## a-In–Ga–Zn–O with cation ratio In:Ga:Zn = 1:3:2, O vacancy (charge +1; the missing O was bonded to 2 Ga and 1 Zn; nearest metals Ga at 1.8 Å, Ga at 1.8 Å, Zn at 2.1 Å, Ga at 2.9 Å and Zn at 3.5 Å)
DFT-HSE06 results
remark: not checked against measurements; a learned potential made the glass
relative energy E_rel (zero at the mean of the two neighboring charge states, positive for a never-stable form): 0.89 eV

## reduced-density amorphous InGaZnO4 (ρ = 4.75 g cm⁻³), O vacancy holding one H (charge 0; as H on metal; the missing O was bonded to 2 In and 1 Ga; nearest metals Ga at 1.7 Å, In at 2.7 Å, Zn at 3.3 Å, Ga at 3.3 Å and In at 3.4 Å)
DFT-HSE06 results
remark: not checked against measurements; a learned potential made the glass
relative energy E_rel (zero at the mean of the two neighboring charge states, positive for a never-stable form): -0.17 eV

## a-In–Ga–Zn–O with cation ratio In:Ga:Zn = 2:3:1, O vacancy (charge +1; the missing O was bonded to 1 In and 2 Ga; nearest metals Ga at 1.7 Å, In at 2.1 Å, Ga at 2.6 Å, Ga at 2.6 Å and Ga at 3.4 Å)
DFT-HSE06 results
remark: not checked against measurements; a learned potential made the glass
relative energy E_rel (zero at the mean of the two neighboring charge states, positive for a never-stable form): 0.86 eV

## a-In–Ga–Zn–O with cation ratio In:Ga:Zn = 2:1:3, O vacancy (charge +1; the missing O was bonded to 3 In and 1 Zn; nearest metals Zn at 1.9 Å, In at 2.1 Å, In at 2.6 Å, In at 2.6 Å and In at 3.2 Å)
DFT-HSE06 results
remark: not checked against measurements; a learned potential made the glass; it may ionize in a larger cell
relative energy E_rel (zero at the mean of the two neighboring charge states, positive for a never-stable form): 0.34 eV

## a-InGaO (In:Ga = 1:1), O vacancy (charge +1; the missing O was bonded to 3 Ga; nearest metals Ga at 1.9 Å, Ga at 2.2 Å, Ga at 2.2 Å, Ga at 3.3 Å and In at 3.3 Å)
DFT-HSE06 results
remark: not checked against measurements; a learned potential made the glass; it may ionize in a larger cell
relative energy E_rel (zero at the mean of the two neighboring charge states, positive for a never-stable form): 0.73 eV

## amorphous In-Ga-Zn oxide (In:Ga:Zn = 1:4:1), O vacancy holding one H (charge 0; as H on metal; the missing O was bonded to 2 Ga and 1 Zn; nearest metals Ga at 1.8 Å, Ga at 2.0 Å, Zn at 2.1 Å, Ga at 2.9 Å and Ga at 3.6 Å)
DFT-HSE06 results
remark: not checked against measurements; a learned potential made the glass; it may ionize in a larger cell
relative energy E_rel (zero at the mean of the two neighboring charge states, positive for a never-stable form): 0.88 eV

## a-GaZnO (Ga:Zn = 1:5), O vacancy (charge +1; the missing O was bonded to 1 Ga and 3 Zn; nearest metals Ga at 1.7 Å, Zn at 1.8 Å, Zn at 2.8 Å, Zn at 2.8 Å and Zn at 3.1 Å)
DFT-HSE06 results
remark: not checked against measurements; a learned potential made the glass
relative energy E_rel (zero at the mean of the two neighboring charge states, positive for a never-stable form): 0.91 eV

## amorphous In-Ga-Zn oxide (In:Ga:Zn = 3:1:2), O vacancy (charge +1; the missing O was bonded to 1 In and 2 Zn; nearest metals In at 2.0 Å, Zn at 2.1 Å, Zn at 2.2 Å, In at 3.3 Å and Ga at 3.5 Å)
DFT-HSE06 results
remark: not checked against measurements; a learned potential made the glass
relative energy E_rel (zero at the mean of the two neighboring charge states, positive for a never-stable form): 1.32 eV